Simulation summary

[r2SCAN meta-GGA] YAuS2 (Pnma): closest Au–S contact distance = 2.30 Å, closest Y–S contact distance = 2.75 Å
[r2SCAN meta-GGA] orthorhombic AuY₃ (Pnma): closest Y–Au contact distance = 2.92 Å
[r2SCAN meta-GGA] triclinic NaZn₂HP₂O₈ (P-1): closest H–O contact distance = 1.00 Å, closest P–O contact distance = 1.52 Å, closest Zn–O contact distance = 1.90 Å, closest Na–O contact distance = 2.38 Å
[r2SCAN meta-GGA] Cu2MnSe4 (Imma): closest Cu–Se contact distance = 2.36 Å, closest Mn–Se contact distance = 2.47 Å
[r2SCAN+U] triclinic W₂AmFrO₈ (P-1): closest W–O contact distance = 1.78 Å, closest Am–O contact distance = 2.35 Å, closest Fr–O contact distance = 3.00 Å
[r2SCAN+rVV10] orthorhombic PbRbBr₃ (Pnma): closest Pb–Br contact distance = 2.86 Å, closest Rb–Br contact distance = 3.52 Å
[r2SCAN meta-GGA] monoclinic Au₂CuBa₂ (C2/m): closest Cu–Au contact distance = 2.61 Å, closest Ba–Au contact distance = 3.31 Å
[r2SCAN meta-GGA] triclinic PuTlGeO₅ (P-1): closest Ge–O contact distance = 1.75 Å, closest Pu–O contact distance = 2.03 Å, closest Tl–O contact distance = 2.76 Å